Simulation summary

crystal; case; theory; remark; result
CHCHCHCO* + O* → CCHCHCO* + OH* on Ru(0001); -; optB88-vdW//rev-vdW-DF2; not checked against measurements; reaction energy for separately adsorbed reactants and products 0.36 eV
SiH2Cl* dissociation to SiHCl* + H* over the hexagonal MoSi2(10-11) surface with Si termination; -; RPBE//rev-vdW-DF2; "not checked against measurements; a pose with a barely broken bond is lower"; reaction energy for separately adsorbed reactants and products -0.58 eV
reaction Al(Cp)* → Al* + (Cp)* on Al/Co-terminated CoAl(110); -; rev-vdW-DF2; this method puts whole depositions too far uphill; reaction energy for separately adsorbed reactants and products 0.36 eV
otherwise H-covered 4H-SiC(11-20); "reaction C2H5* → H* + C2H4(g) (β-hydride elimination; the group's β H atom goes to the Si atom that bore the alkyl) at two bonded surface atoms (Si-C2H5 and C-H), 1.07 nm² cell"; HSE06-D3(BJ)//r²SCAN+rVV10 with a CCSD(T) cluster correction; not checked against measurements; "energy change of reaction, final state = separated products 1.47 eV; ΔE(ads. products), pre-desorption reaction energy 1.24 eV; E_des of the gaseous product 0.24 eV"